[r2SCAN with semicore states] amorphous In-Ga-Zn oxide (In:Ga:Zn = 3:2:1), Ga atom (bonded to 5 O at 1.87 to 2.12 Å), defect-free, quenched sample 1 (remark: such values missed their lab check; a learned potential made the glass): C_Q(⁷¹Ga) = -15.7 MHz
[LDA] perovskite SrTiO3 with 3 Ba for Sr in 4 formula units, lowest arrangement found, (001) film at -2% biaxial strain, space group P4mm, pseudocubic axes a ≤ b (remark: the same calculation in r2SCAN+rVV10 missed its lab check; for one orientation of the dopants; the cell is polar, so this may be a frozen ferroelectric's response; r2SCAN+rVV10 missed a lab check of how strain shifts anatase's soft mode; omits the quantum motion that keeps real SrTiO3 non-polar): soft TO mode frequency for E ∥ a = 132 cm-1, b-axis soft-mode frequency = 132 cm-1, wavenumber of the soft transverse optical phonon polarised along c = 174 cm-1, relative contribution of the soft mode to the lattice dielectric constant along a = 0.11, fractional soft-mode contribution to ε_ion along b = 0.11, relative weight of the soft mode in the phonon part of the permittivity (E ∥ c) = 0.31
[ωB97M-V//r2SCAN+rVV10] SiCl4 adsorbed on H-terminated 4H-SiC(0001), with one H on each top Si atom, associative (non-dissociative) adsorption at 1.02 nm⁻² (remark: not checked against measurements): E_ad (negative values indicate attraction to the surface) = -0.36 eV
[r2SCAN with semicore states] amorphous indium gallium zinc oxide with an atomic ratio of In:Ga:Zn = 4:1:1, O atom (bonded to 2 In and 2 Ga at 2.00 to 2.24 Å), defect-free, melt-quenched sample 2 (remark: such values missed their lab check; a learned potential made the glass): ¹⁷O quadrupole coupling constant (C_Q) = 2.46 MHz
[r2SCAN on r2SCAN+rVV10 geometries] amorphous Al2SiO5, reaction Al-O + HF → Al-F + H-O of one molecule with one Al-O bond, mean over 3 typical bonds (remark: the same calculation in r2SCAN+rVV10 missed its lab check on reaction energies; a learned potential made the glass; the search is unsure in glasses with a metal; many such bonds gave no path; at some sites the attacked bond doesn't fully break): ΔE_r with respect to the isolated gas molecule and the empty glass host (exothermic if < 0) = -0.01 eV
[RPBE//rev-vdW-DF2] dissociation of adsorbed CHCHC into CHCC* and H* on Al-terminated Al3Ta(110) (remark: not checked against measurements): reaction energy E_rxn, non-interacting separate adsorbates = 0.37 eV
[BEEF-vdW on rev-vdW-DF2 geometries] bare m-HfO2(-111) surface, ordered monolayer of the sulfonic acid C10H5F17O3S (R-SO3H → RSO3* + H*, R = 1H,1H,2H,2H-perfluorodecyl, H* on a surface anion), grafting density 3.44 molecules/nm², 3 per simulation cell (remark: this kind of calculation missed its lab check; such changes were mostly too negative): work function change upon coating (vacuum level shift, no band bending) = 0.56 eV
[PBEsol on rescaled r2SCAN geometries] nickel monoaluminide in Pm-3m, unsupported nanowire of diameter 1.71 nm with its axis along [100], made, 56-atom Al28Ni28 repeat unit (remark: not checked against measurements): excess energy with respect to bulk at 0 K = 0.392 eV/atom, excess energy normalized by the nominal surface area at 0 K = 2.29 J/m^2